At the HSE06 level, Sr2RuFeO6 [C2/m, #12] shows a maximum atom-resolved spin moment of 4.144 Bohr magnetons.